Simulation summary

When the (0001) surface plane of BiSb3Te6 [R3m, No. 160] (terminated by Te over Sb, Te, Sb, Te, Te and Sb, from the bulk band edges) is calculated with HSE06, the ionization energy is 4.8 eV.
In experiments on ZnS (phase not stated), the defect level above the valence band is 1250 meV, or 1.25 eV (for Cu, acceptor) and the defect level above the valence band is 1.15 eV (for Cu, singly charged activator (acceptor), optical). We ran r²SCAN with HSE06 band edges on Cu on Zn's site in ZnS [P3m1] (site 1b at 1/3 2/3 0.75) (remark: further charges may be stable) and found that its transition level above valence band (0/-1) is 1.20 eV and its transition level below conduction band (0/-1) is 2.19 eV.